DFT results

Within PBEsol ΔSCF on r2SCAN+rVV10 geometries, a surface Al atom (bonded to 5 O; 0.9 Å below the surface's top heavy atom) of clean a-Al2O3 slab (remark: one small patch, and a learned potential made the glass; its calibration, in a metal, may not carry over) is found to have a core-level Al 2p3/2 binding energy (from the vacuum level, calibrated to one measured line) of 79.60 eV. A surface Al atom (bonded to 6 Ni and 4 Al, and to Cl of the adsorbate; level with the adsorbate-free surface's top heavy atom) beside adsorbed atomic Cl on bare NiAl(110) (coverage 1.08 per nm²) was studied in r2SCAN ΔSCF on r2SCAN+rVV10 geometries (remark: its lab check passed, but had no case like this; its calibration, in a metal, may not carry over), where its core-level Al 2p3/2 binding energy (from the Fermi level, calibrated to one measured line) equals 72.88 eV. Within PBEsol ΔSCF on r2SCAN+rVV10 geometries, a surface Al atom (bonded to 3 N, and to N of the adsorbate; 0.1 Å below the adsorbate-free surface's top heavy atom) beside intact adsorbed NF3 on bare AlN(10-10) (coverage 1.08 per nm²) (remark: its lab check passed, but had no case like this; its calibration, in a metal, may not carry over; at best metastable, as a reacted form is lower) is found to have a core-level Al 2p3/2 binding energy (from the vacuum level of the adsorbate-free surface, calibrated to one measured line) of 78.22 eV. An Al atom (bonded to 2 Cl and C, and to 3 Rh of the surface) of intact adsorbed AlMeCl2 on clean Rh(111) surface (adsorbate coverage of 1.01 per nm²) was studied in r2SCAN ΔSCF on r2SCAN+rVV10 geometries (remark: its lab check passed, but had no case like this; its calibration, in a metal, may not carry over), where its core-level Al 2p3/2 binding energy (from the Fermi level, calibrated to one measured line) equals 73.44 eV. Within PBEsol ΔSCF on r2SCAN+rVV10 geometries, a surface Al atom (bonded to 6 Ru and 2 Al, and to F of the adsorbate; 0.1 Å above the adsorbate-free surface's top heavy atom; one of 2 alike) beside intact adsorbed MoF6 on clean RuAl(110) slab (adsorbate coverage of 1.00 per nm²) (remark: its lab check passed, but had no case like this; partly dissociated, with a bond stretched by over 18%; its calibration, in a metal, may not carry over; at best metastable, as a reacted form is lower) is found to have a core-level Al 2p3/2 binding energy (from the Fermi level, calibrated to one measured line) of 72.41 eV. Within r2SCAN ΔSCF on r2SCAN+rVV10 geometries, an Al atom (in CH4AlO; bonded to O and C, and to 2 O of the surface) of the adsorbed product of the step O-AlMe2* + H2O → O-AlMe(OH)* + CH4 (earlier: AlMe3 monomer binds at O-H and loses Me as CH4) on α-cristobalite SiO2(101) with 4.9 single silanols per nm² (coverage 0.61 per nm²) (remark: its lab check passed, but had no case like this; its calibration, in a metal, may not carry over; the product may have lower forms) is found to have a core-level Al 2p3/2 binding energy (from the vacuum level of the adsorbate-free surface, calibrated to one measured line) of 79.66 eV.